Q: What does LAK + Landauer transport give for O at the Σ27 (115)[1-10] symmetric tilt grain boundary in fcc Cu (interstitial solute, areal density 3.01 nm⁻²) (remark: the same calculation in r2SCAN missed its lab check on pure metals' clean boundaries; may depend on the cell's size; may not be converged)?
A: The impurity-induced excess boundary resistance (resistance × area) is 0.242 fΩ m², the resistance–area product (RA) is 0.366 fΩ m², the mean reflection coefficient for electrons is 29.2 % and the Landauer G/A is 0.7975 ×10¹⁵ S/m².

Task: estimate the LAK + Landauer transport result for interstitial H at the Σ3 (112)[1-10] symmetric tilt grain boundary in CsCl-type NiAl (2.49 solute atoms per nm²) (remark: the same calculation in r2SCAN missed its lab check on pure metals' clean boundaries).
Answer: impurity-induced excess boundary resistance (resistance × area) 0.021 fΩ m², resistance–area product (RA) 0.327 fΩ m², mean reflection coefficient for electrons 25.4 % and Landauer G/A 0.7789 ×10¹⁵ S/m²

Q: What does r²SCAN + Landauer transport give for Mn at the Σ3 [1-10] symmetric tilt grain boundary with (111) boundary plane in bcc Mo (substitutional (Mo replaced), solute loading 2.91 atoms per nm²) (remark: this method missed its lab check on pure metals' clean boundaries; what a magnetic solute adds depends strongly on the functional; the functionals differ on the solute's moment; may not be converged)?
A: The impurity-induced excess boundary resistance (resistance × area) is 0.041 fΩ m², the resistance–area product (RA) is 0.827 fΩ m², the mean reflection coefficient for electrons is 50.0 % and the Landauer G/A is 0.6047 ×10¹⁵ S/m².

Q: What does r²SCAN + Landauer transport give for interstitial O at the asymmetric 70° grain boundary (10 -6 -4 1)/(8 -6 -2 -9) in hcp Ru (site ranked 2 of 137 from the most stable by a learned potential, 0.99 solute atoms per nm²) (remark: this method missed its lab check on pure metals' clean boundaries)?
A: The impurity-induced excess boundary resistance (resistance × area) is 0.065 fΩ m², the resistance–area product (RA) is 0.824 fΩ m², the ⟨R⟩ for electrons impinging from the (10 -6 -4 1) grain is 53.7 %, the ⟨R⟩ for electrons impinging from the (8 -6 -2 -9) grain is 59.3 % and the Landauer G/A is 0.6859 ×10¹⁵ S/m².